DFT results

Q: What does PET-OMat-S (machine-learned potential) give for Ba3LaCu4 (space group P4/mmm)?
A: The ΔH$_f$ is 0.02 eV per atom.